Calculations on C on O's site in SrSiO3 (P-1) (site 2i at 0.44 0.69 0.86) with r2SCAN with HSE06 band edges yield a number of unpaired electrons (q = -2) of 0.00.
With r2SCAN meta-GGA, we obtain for the (101) RuMnYSi2 surface (I-4m2) (terminated by half a layer of Y over Ru) a vacuum work function of 3.6 eV.